DFT results

| Compound | Case | Method | Remark | Quadrupole coupling C_Q of ¹⁷O [MHz] |
|---|---|---|---|---|
| amorphous InGaZnO4 (a-InGaZnO4) | O atom (bonded to 2 In, 1 Ga and 1 Zn at 1.94 to 2.31 Å), pristine, quenched model 1 | HSE06 on r²SCAN geometries | such values missed their lab check; a learned potential made the glass | 1.71 |